Crystal, System, Functional, Remark, Result
a-InGaZnO4 model prepared by cooling at 270 K/ps, "Zn atom (neighbours O at 1.86, 1.95 and 2.10 Å; H at 1.69 Å; nearest metal Zn at 2.70 Å; 1.69 Å from the defect) at an O vacancy holding one H (charge 0; as H on metal; the missing O was bonded to 1 In and 3 Zn; nearest metals Zn at 1.9 Å, Zn at 2.1 Å, Zn at 2.3 Å, In at 2.5 Å and Ga at 3.7 Å)", HSE06 on r2SCAN geometries, a learned potential made the glass; the structure isn't a minimum in HSE06; this form is never the stable one in HSE06, integrated s spin density within the atom's PAW sphere 0.003 electrons; atomic p spin population (PAW sphere) 0.004 electrons; atomic d spin population ρd within the PAW radius 0.001 electrons
amorphous In-Ga-Zn-O (In:Ga:Zn = 1:2:1), "Ga atom (neighbours O at 1.84, 1.88, 1.88 and 1.93 Å; nearest metal Ga at 2.85 Å; 2.32 Å from the defect) at an O vacancy holding one H (charge 0; as H on metal; the missing O was bonded to 1 In and 2 Ga; nearest metals Ga at 1.8 Å, Ga at 2.3 Å, Ga at 3.1 Å, In at 3.4 Å and Ga at 3.5 Å)", HSE06 on r2SCAN geometries, a learned potential made the glass; this form is never the stable one in HSE06, integrated s spin density within the atom's PAW sphere 0.003 electrons; atomic p spin population (PAW sphere) 0.002 electrons; atomic d spin population ρd within the PAW radius 0.000 electrons
amorphous In-Ga-Zn-O (In:Ga:Zn = 5:1:6), "H atom (neighbours In at 1.92 Å (which has 4 O), In at 2.16 Å (5 O); nearest O at 2.53 and 2.68 Å) at an O vacancy holding one H (charge 0; as H on metal; the missing O was bonded to 1 In, 1 Ga and 1 Zn; nearest metals Zn at 1.7 Å, Ga at 1.8 Å, In at 2.3 Å, Zn at 3.4 Å and Zn at 3.5 Å)", DFT (r2SCAN), a learned potential made the glass; it may ionize in a larger cell; this form is never the stable one in HSE06, integrated s spin density within the atom's PAW sphere 0.018 electrons
amorphous In-Ga-Zn-O (In:Ga:Zn = 1:1:2), "O atom (neighbours Ga at 1.82 Å (which has 4 O), Ga at 1.86 Å (3 O), Zn at 1.97 Å (4 O); 3.42 Å from the defect) at an O vacancy with one H 2.2 Å away (charge 0; as H on metal; the missing O was bonded to 2 Ga and 1 Zn; the metals nearest to the vacant site are Ga at 1.9 Å, Zn at 2.5 Å, Ga at 2.7 Å, Zn at 3.1 Å and Zn at 3.2 Å)", DFT (r2SCAN), a learned potential made the glass; this form is never the stable one in HSE06, integrated s spin density within the atom's PAW sphere 0.008 electrons; atomic p spin population (PAW sphere) 0.061 electrons
amorphous In-Ga-Zn-O (In:Ga:Zn = 3:1:1), "Ga atom (neighbours O at 1.86, 1.87, 1.88 and 1.89 Å; nearest metal Ga at 2.98 Å; 3.97 Å from the defect) at an O vacancy with one H 3.0 Å away (charge 0; as H on metal; the missing O was bonded to 2 In, 1 Ga and 1 Zn; the metals nearest to the vacant site are In at 2.0 Å, In at 2.1 Å, In at 2.5 Å, Zn at 2.6 Å and Ga at 3.2 Å)", LAK on r2SCAN geometries, a learned potential made the glass; this form is never the stable one in HSE06, integrated s spin density within the atom's PAW sphere 0.003 electrons; atomic p spin population (PAW sphere) 0.004 electrons; atomic d spin population ρd within the PAW radius 0.002 electrons
amorphous gallium zinc oxide with an atomic Ga:Zn ratio of 1:2, "Zn atom (neighbours O at 1.93, 2.00, 2.06 and 2.11 Å; nearest metal Zn at 2.70 Å; 3.72 Å from the defect) at an O vacancy holding one H (charge 0; as H on metal; the missing O was bonded to 1 Ga and 3 Zn; nearest metals Ga at 2.0 Å, Zn at 2.0 Å, Zn at 2.5 Å, Zn at 2.5 Å and Zn at 2.8 Å)", LAK on r2SCAN geometries, a learned potential made the glass; this form is never the stable one in HSE06, integrated s spin density within the atom's PAW sphere 0.002 electrons; atomic p spin population (PAW sphere) 0.003 electrons; atomic d spin population ρd within the PAW radius 0.003 electrons